Calculated properties

1. wurtzite beryllium monoxide, pair made of a missing O atom and a missing O atom, charge 0, atom: Be with 2 O at 1.65 Å, 1.6 Å from the defect: PBEsol ΔSCF on r²SCAN geometries (remark: such values missed their lab check, which had only other elements) ΔE$_B$(Be 1s) relative to the perfect crystal -0.87 eV